Within RPBE, the (001) surface of TiAg2Al5 in Pmma (slab: large) is found to have a F adsorption energy (RPBE) of 0.34 eV. Within r2SCAN meta-GGA, YCu6Al6 in Immm is found to have an incompressibility of 124 GPa. Within r2SCAN+rVV10, an interstitial Ag atom in Mg29In2Te32 in P-42m is found to have a volume change on inserting one Ag atom of 24.9 Å^3 and an Ag-induced change in net cell magnetic moment (one atom added) of 0.73 μ_B. Within r2SCAN meta-GGA, Ba4Nb6O13 in P4mm is found to have an elongation of the equilibrium crystal shape of 1, an ECS flatness of 4.51, a Wulff area fraction of the main facet family of 70 %, an average surface energy γ_avg of the Wulff particle of 0.55 J/m^2, an energy of formation for a particle 5 nanometres in size of -2.700 eV/atom and an equilibrium morphology sphericity of 0.64. Within r2SCAN+rVV10, Ca4N2Se in Fd-3m is found to have a total magnetic moment per atom of 0.00 Bohr magnetons per atom. Within r2SCAN meta-GGA, LiMg4CoF12 in P2_1 is found to have a mean atomic volume of 10.8 Å3/atom. strontium boroarsenate in P3_1 was studied in r2SCAN meta-GGA, where its heat of formation equals -2.40 eV/atom. Within HSEsol, Zn15PdSn8O32 in C2/m is found to have a mean atomic volume of 11.4 Å3/atom. A (021) slab of Li12Mg3Hf2Zr7N18 in C2/m was studied in r2SCAN meta-GGA (remark: may be polar), where its γ_surf equals 1.93 J/m^2. Within r2SCAN meta-GGA, Ac5Ni2Pd2In in Cmcm is found to have a mean atomic volume of 28.9 Å3/atom. Mg2CdZnTe4 in I-4 was studied in a search for surface states (r2SCAN) (remark: may differ on a face or cut of like energy), where its calculated band gap of the surface at the semilocal level equals 2.22 eV. Pt5Te8 in P-3m1 was studied in r2SCAN+rVV10, where its mean atomic volume equals 24.9 Å3/atom. Within r2SCAN meta-GGA, a (001) slab of Li2Y14SnSi15 in Pmm2 is found to have a γ_surf of 0.31 J/m^2. Within r2SCAN meta-GGA, a (010) slab of Ho4GaSbS9 in Aea2 is found to have a γ_surf of 0.71 J/m^2. A (110) slab of Cu3Be3AlSiTe8 in P-4 was studied in r2SCAN+rVV10, where its γ_surf equals 0.62 J/m^2. Within r2SCAN meta-GGA, NbCoP in Pnma is found to have an incompressibility of 247 GPa.